{"formula": "tetragonal Al2MgSiN4", "sg": "I-42m", "xc": "DFT (r2SCAN)", "volume [Å³ per atom]": 10}
{"formula": "hexagonal gadolinium ferrite", "sg": "P63cm", "lab value": "GdFeO3 (Pnma): saturation magnetisation = 0.0094 T (orthoferrite, weak net moment)", "xc": "r2SCAN+U", "remark": "the magnetic order is undecided", "largest atomic moment [μB]": 6.85, "magnetisation [T]": 0.00, "lead of parallel spins over the best other order [meV per magnetic atom]": -68}
{"formula": "monoclinic ScSbS3", "sg": "P21/m", "xc": "r2SCAN+rVV10", "volume [Å³ per atom]": 26}
{"formula": "rhombohedral Sc2TeS", "sg": "R3m", "xc": "Boltzmann transport at a constant relaxation time (r2SCAN's bands fitted to HSE06's, with spin-orbit coupling)", "Seebeck coefficient without doping at 300 K [μV/K]": -69, "conductivity mass with 10²⁰ electrons per cm³ at 300 K [mₑ]": 0.29, "Seebeck coefficient with 10²⁰ electrons per cm³ at 300 K from the bands alone [μV/K]": -76, "conductivity mass with 10²⁰ holes per cm³ at 300 K [mₑ]": 0.37, "Seebeck coefficient with 10²⁰ holes per cm³ at 300 K from the bands alone [μV/K]": -50, "complexity factor with 10²⁰ electrons per cm³ at 300 K": 17.3}
{"formula": "MgCdP4", "sg": "F222", "case": "carriers: holes, per-atom: 0.1", "xc": "DFT (PBEsol)", "superconducting temperature with 0.1 holes per atom [K]": 13.1, "superconducting temperature by anisotropic theory with 0.1 holes per atom [K]": 15.1, "electron-phonon coupling λ with 0.1 holes per atom": 1.15, "logarithmic mean energy of the phonons that couple with 0.1 holes per atom [meV]": 13.0}
{"formula": "tetragonal Ga2FeMn5", "sg": "P-4m2", "xc": "DFT (r2SCAN)", "formation energy [eV per atom]": -0.1}
{"formula": "orthorhombic Ca4O2F6", "sg": "Cmmm", "xc": "the Bethe-Salpeter equation for an X-ray absorption spectrum (on r2SCAN's bands)", "cross-section at the first peak of the O K edge by the Bethe-Salpeter equation [Mb]": 5.01}
{"formula": "orthorhombic AlSbO4 (aluminium antimonate)", "sg": "Cmmm", "xc": "hybrid DFT (HSE06)", "calculated band gap [eV]": 3.9}
{"formula": "orthorhombic ZnAu3Ba2", "sg": "Fmmm", "xc": "DFT (r2SCAN)", "volume [Å³ per atom]": 28}
{"formula": "rhombohedral Al3Ga5Zn4O16", "sg": "R-3m", "case": "wavelength: 213, thickness: 1000, diameter: 30, bias: 2, gap: G0W0, bands: semilocal", "xc": "G0W0@r2SCAN, with r2SCAN's spin-orbit correction", "calculated band gap in the photodiode [eV]": 5.67}
{"formula": "rhombohedral Be6Co", "sg": "R-3", "xc": "DFT (LDA)", "bulk modulus [GPa]": 153}
{"formula": "CaMnGe", "sg": "P4/nmm", "xc": "Boltzmann equation in r2SCAN", "remark": "without scattering by electrons or spins", "ratio of the best direction's lattice thermal conductivity to the worst's at 300 K by the Boltzmann equation in r2SCAN": 1.67, "lattice thermal conductivity in its worst direction at 300 K by the Boltzmann equation in r2SCAN [W/(m K)]": 4.46, "mean lattice thermal conductivity in r2SCAN at 300 K [W/(m K)]": 6.46}
{"formula": "hexagonal Ag2Zr", "sg": "P6/mmm", "xc": "r2SCAN, from the Fermi surface", "mean plasma frequency [eV]": 5.18}
{"formula": "defect chalcopyrite mercury indium selenide", "xc": "DD-RSH-CAM with spin-orbit coupling", "calculated excess of the least direct gap over the band gap by DD-RSH-CAM [eV]": 0.00}
{"formula": "2H-molybdenum(IV) selenide", "lab value": "smallest direct gap = 1.6 eV (2H)", "xc": "hybrid DFT (HSE06)", "calculated least direct gap [eV]": 1.90}
{"formula": "monoclinic CrLi2O3", "sg": "C2/m", "xc": "DFT (r2SCAN)", "density [g/cm³]": 3.84, "energy above competing phases [meV/atom]": 33, "cohesive energy [eV/atom]": 4.77}
{"formula": "AlSi2ON3", "sg": "P21/m", "xc": "DFT (PBEsol)", "bulk modulus [GPa]": 206}
{"formula": "triclinic Ti3HfCa4Si4O20", "sg": "P-1", "xc": "PBE0", "volume [Å³ per atom]": 12}
{"formula": "hexagonal Os3PaB", "sg": "P63/mmc", "xc": "r2SCAN+rVV10", "formation energy [eV per atom]": -0.3}
{"formula": "Nb3V5O20", "sg": "P4", "xc": "r2SCAN+U, of the electrons alone, at long wavelengths", "birefringence": 0.359, "refractive index": 2.273}
{"formula": "tetragonal Pb3BaO", "sg": "P4/nmm", "xc": "DFT (r2SCAN)", "volume [Å³ per atom]": 27}
{"formula": "hexagonal Cu3Mg", "sg": "P63/mmc", "xc": "DFT (r2SCAN)", "volume [Å³ per atom]": 13}
{"formula": "orthorhombic GaIn3N4", "sg": "Pmn21", "case": "(110) surface plane", "xc": "r2SCAN+rVV10", "surface energy [J/m²]": 1.8}
{"formula": "monoclinic WO2 (tungsten(IV) oxide)", "sg": "P21", "case": "temperature: 300", "xc": "hybrid DFT (HSE06)", "lattice thermal conductivity along c at 300 K by the Boltzmann equation in HSE06 [W/(m K)]": 30.81}
{"formula": "orthorhombic Rh3Pa3Sb4", "sg": "Imm2", "xc": "hybrid DFT (HSE06)", "calculated band gap [eV]": 0.0}
{"formula": "orthorhombic ReAsSe", "sg": "Pmn21", "xc": "hybrid DFT (HSE06)", "remark": "without spin-orbit coupling", "calculated band gap [eV]": 0.0}
{"formula": "cubic Cu15Si4", "sg": "I-43d", "case": "(100) surface plane", "xc": "DFT (r2SCAN)", "work function [eV]": 4.7}
{"formula": "monoclinic BiSbS3", "sg": "C2/m", "xc": "DFT (r2SCAN)", "density [g/cm³]": 5.17, "energy above competing phases [meV/atom]": 33, "cohesive energy [eV/atom]": 3.07}
{"formula": "monoclinic Si2OS3", "sg": "C2", "xc": "r2SCAN+D4", "density [g/cm³]": 2.31, "energy above competing phases [meV/atom]": 84}
{"formula": "trigonal Sb2As4Te3", "sg": "P-3m1", "xc": "r2SCAN+D4", "mean ε2 of the transitions between bands from 800 to 2500 nm": 123.6}
{"formula": "tetragonal MoZrO5", "sg": "P4/nmm", "xc": "rev-vdW-DF2", "volume [Å³ per atom]": 14}
{"formula": "rhombohedral Mn2CoNiO6", "sg": "R3", "xc": "r2SCAN+U", "volume [Å³ per atom]": 10}